Simulation summary

According to r2SCAN meta-GGA, Ac2MnO5 (Pnma) (temperature: 500) (remark: without scattering by spins) has a r2SCAN-BTE phonon thermal conductivity at 500 K, maximised over all directions of 1.82 W/m·K, a lattice contribution to the thermal conductivity at 500 K (directional average, single isotope per element, r2SCAN + BTE) of 1.36 W/m·K, a r2SCAN phonon thermal conductivity in the a direction at 500 K from Boltzmann transport theory of 1.24 W/m·K, a lattice contribution to the thermal conductivity along b at 500 K (Boltzmann transport, r2SCAN meta-GGA) of 1.82 W/m·K and a lattice thermal conductivity κL in the c direction at 500 K from the phonon BTE with the r2SCAN functional of 1.00 W/m·K.
At the r2SCAN meta-GGA level, rhombohedral BO3Rh (R-3c) (temperature: 500) shows a r2SCAN-BTE phonon thermal conductivity at 500 K, maximised over all directions of 34.97 W/m·K, a lattice contribution to the thermal conductivity at 500 K (directional average, single isotope per element, r2SCAN + BTE) of 33.82 W/m·K, a τ_4ph⁻¹/τ_tot⁻¹ for heat-carrying modes (r2SCAN-BTE, T = 500 K) of 5.0 %, a MFP below which phonons contribute 50% of κ_lat at 500 K (r²SCAN, BTE) of 81.9 nm, a r2SCAN phonon thermal conductivity in the a direction at 500 K from Boltzmann transport theory of 34.97 W/m·K and a lattice contribution to the thermal conductivity along b at 500 K (Boltzmann transport, r2SCAN meta-GGA) of 34.97 W/m·K.